Within PET-MAD-S 1.6 (machine-learned potential), trigonal Al2InP3 [P3m1] ((0001) in-plane biaxial strain of +0.5%) is found to have an average volume per atom of 22.3 Å3/atom.
tetragonal Au2AgPS4 [I-42m] was studied in HISS, where its calculated electronic band gap equals 1.75 eV.